Computed values

Formula; Symmetry; Case; Functional; Result; expt.
InAu₂Sb; #11; P21/m ordering, 60% unlike pairs; PBEsol; density of states within about 0.4 eV of the Fermi level 0.408 states/eV per atom; -
Co₃PdTe₈; #12; -1.6% uniaxial deformation along [010]; PBEsol; "density of states within about 0.4 eV of the Fermi level 0.515 states/eV per atom; energy relative to the unstrained cell 1.071 meV/atom; uniaxial stress, positive in tension -1.136 GPa"; -
GeSnC₂; #156; -; PBEsol; density of states within about 0.4 eV of the Fermi level 0.104 states/eV per atom; -
V2Hf2S5Se3; Pm; -; rev-vdW-DF2; "density of states within about 0.4 eV of the Fermi level 0.508 states/eV per atom; spin polarisation near the Fermi level 65.75 %; largest spin moment on one atom 1.103 μB"; -
TaCo₈; #139; without spin polarization; HSE06; density of states within about 0.4 eV of the Fermi level 0.665 states/eV per atom; -
TiHfZrTaSe8; Cm; at 2 GPa; rev-vdW-DF2; density of states within about 0.4 eV of the Fermi level 0.362 states/eV per atom; -
Sc3Hf2ZrRu3Ir3; Imm2; -2.25% biaxial strain in the (010) plane, other dimensions held; HSE06; density of states within about 0.4 eV of the Fermi level 0.165 states/eV per atom; -
FePd₃; #123; -; PBEsol; "density of states within about 0.4 eV of the Fermi level 1.046 states/eV per atom; largest spin moment on one atom 3.263 μB; magnetocrystalline anisotropy (positive for an easy axis) 0.009 meV/atom; magnetocrystalline anisotropy per volume (positive for an easy axis) 0.108 MJ/m³; orbital moment of the most magnetic element 0.068 μB"; FePd3 (phase not stated): ordered moment = 3 μB (for Fe)
MoMn3Pd12; P4/mmm; at 3 GPa; r2SCAN; "density of states within about 0.4 eV of the Fermi level 0.681 states/eV per atom; spin polarisation near the Fermi level 0.68 %; largest spin moment on one atom 4.126 μB"; -
Mg₅Ni₆Al; #71; at the lattice parameters of Mg₅Pt₆Al; AM05; density of states within about 0.4 eV of the Fermi level 0.504 states/eV per atom; -
HfTa₂Pt₂S₁₀; #12; under 1.5 GPa; LDA; density of states within about 0.4 eV of the Fermi level 0.297 states/eV per atom; -
AgInSe₂; #31; -; PBEsol; "density of states within about 0.4 eV of the Fermi level 0.100 states/eV per atom; energy relative to the I-42d order 58.54 meV/atom"; -